{"formula": "C16H12Br2CuN8", "sg": "P-1", "xc": "r²SCAN+rVV10", "E_above_hull [meV per atom]": 325, "cohesive energy of the solid [eV/atom]": 4.97, "density ρ [g cm⁻³]": 2.05}
{"formula": "CuY2KS4", "sg": "Cmcm", "xc": "r²SCAN", "K 3p orbital occupancy per atom": 6.0, "K 3p-band center vs. VBM (occupied states) [eV]": -13.58, "Y 4d orbital occupancy per atom": 1.8, "Cu 3d orbital occupancy per atom": 9.7, "Cu 3d-band center vs. VBM (occupied states) [eV]": -1.84, "S 3p orbital occupancy per atom": 4.9}
{"formula": "Sn4PtIr3Mg2", "sg": "P-4m2", "xc": "r²SCAN", "optical reflectivity R at 450 nm [%]": 54, "optical reflectivity R at 550 nm [%]": 57, "optical reflectivity R at 633 nm [%]": 56, "optical reflectivity R at 650 nm [%]": 56}
{"formula": "BaTlKF6", "sg": "P-31c", "xc": "r²SCAN", "principal EFG component Vzz at the K site [×10²¹ V/m²]": 1.70, "EFG asymmetry parameter η at the K site": 0.00, "modulus of the potassium nuclear quadrupole coupling e²Qq/h [MHz]": 2.48, "highest pure quadrupole resonance frequency of potassium [MHz]": 1.24, "principal EFG component Vzz at the Tl site [×10²¹ V/m²]": 5.04, "EFG asymmetry parameter η at the Tl site": 0.00}
{"formula": "Zr6BBi2", "sg": "P-62m", "xc": "r²SCAN", "Im ε_inter at ħω = 0.5 eV": 32, "Im ε_inter at ħω = 0.75 eV": 41, "Im ε_inter at ħω = 1 eV": 35, "Im ε_inter at ħω = 1.25 eV": 32, "Im ε_inter at ħω = 1.5 eV": 31, "Im ε_inter at ħω = 2 eV": 21}
{"formula": "CuAgZnGa", "sg": "P4mm", "xc": "r²SCAN", "electronic density of states at the Fermi level N(EF) [per eV per atom]": 0.24}
{"formula": "Cr2BaO4", "sg": "Pmmn", "xc": "r²SCAN+U", "electron effective mass [m₀]": 0.92}
{"formula": "NaTi2P4O14", "sg": "P1", "xc": "r²SCAN+U", "cell volume per atom [Å³ per atom]": 12.6}